1T-titanium ditelluride, In on the Ti site, 1 out of 9 / OFR2 / density of states within about 0.4 eV of the Fermi energy: 0.482 states/eV per atom
LaRhSn2 (Cmcm), (001) surface, 9.2 Å film / r²SCAN+SOC / density of states within about 0.2 eV of the Fermi energy: 0.659 states/eV per atom